Computed values

formula; symmetry; method; ΔHf [eV/atom]
AgPF6; Fm-3m; PET-MAD-S 1.6 (machine-learned potential); -2.42
AgNdNi₄; F-43m; MACE-MPA-0 (machine-learned potential); -0.21